First-principles data

DFT-r2SCAN gives a Zn atom (neighbours O at 1.94, 1.94, 2.02 and 2.13 Å; H at 1.73 Å; nearest metal Zn at 2.66 Å; 1.73 Å from the defect) at interstitial H (charge 0; as H on metal; nearest metals Zn at 1.7 Å, In at 2.7 Å, In at 2.7 Å, In at 2.8 Å and In at 3.0 Å) in amorphous mixed oxide of indium, gallium and zinc in the atomic proportions 4:1:1 (remark: a learned potential made the glass; this form is never the stable one in HSE06) an integrated s spin density within the atom's PAW sphere of -0.017 electrons, a p component of the local spin magnetization in the PAW sphere of -0.001 electrons and a nd↑ − nd↓ in the atom's PAW sphere of 0.078 electrons.

PBEsol on HSE06 geometries predicts that Hf-site Mo in monoclinic HfO2 in P2_1/c, monoclinic (charge +1, spin 1/2, about C1 symmetry, nucleus: Hf with 7 O at 2.04 to 2.28 Å, 3.4 Å from the atom with the most spin) (remark: hardly checked against measurements for such a metal; the isotropic part lacks core polarization) has an isotropic hyperfine coupling constant of ¹⁷⁷Hf of 6.78 MHz and an axial part (A∥ − A_iso)/2 of the ¹⁷⁷Hf hyperfine tensor of 0.73 MHz.